DFT results

Formula, Symmetry, System, Theory, Remark, Result
Nb3TiC2Ge2, No. 156, "C_i^{×} center, 32-atom cell", r2SCAN+SOC, -, electronic density of states near the Fermi level (within about 0.4 eV) 0.407 states/eV per atom
SrAlSiH, No. 156, -, HSE06, -, V/N 19.0 A^3/atom
BaPdAgSb2, No. 129, "Sb_Ag^{×} center, 30-atom cell, from the pure elements", MACE-MPA-0 (machine-learned potential), -, formation enthalpy 0.76 eV
MgMnBi2S4Cl2, C2/m, "neutral S vacancy (4-fold site), 30-atom cell", LDA, not the ground state, total spin moment per cell 15 μ_B; highest spin moment of any atom 4.658 μ_B
Ti12HfIn3, No. 44, -, r2SCAN, -, V/N 18.2 A^3/atom
RbK3Cl8, P1, -, PBEsol, doubtful, electron band mass 1.22 m_0
SnGe11, R3, -, HSE06, -, electronic density of states near the Fermi level (within about 0.4 eV) 0.018 states/eV per atom
CsSbCl6, R-3, "neutral Cl vacancy, 32-atom cell, from the pure elements", rSCAN, doubtful: it includes the strain energy of another functional's geometry, formation enthalpy 1.46 eV
SrRuIrGa2, No. 119, -, PET-OMat-S (machine-learned potential), -, Hill-averaged shear modulus GH 24.32 GPa; isotropic Young's modulus in the Voigt–Reuss–Hill (VRH) scheme 65.14 GPa; C11 103.7 GPa; C12 29.85 GPa; C13 60.57 GPa; C33 111.7 GPa
HfW2TiSi4, No. 6, "Al_Si center (site 1 of 4), 1 in 16", PBEsol, -, electronic density of states near the Fermi level (within about 0.4 eV) 0.511 states/eV per atom
(100) FeIr2Rh surface, No. 119, 7.5 Å film, r2SCAN, -, mean nearest-neighbour distance 2.590 Å; slab thickness between the outermost nuclei 5.692 Å; shortest nearest-neighbor distance 2.561 Å
Cu2CoCrO4, No. 12, "vanadium-on-Cr substitution, 1 in 4", HSE06, -, "length of lattice vector a 5.026 Å; lattice constant b 2.912 Å; c-axis lattice parameter 11.35 Å; doped-site bond distance d_avg, averaged over the 6 nearest neighbours 1.990 Å; relative change in volume per atom 0.359 %"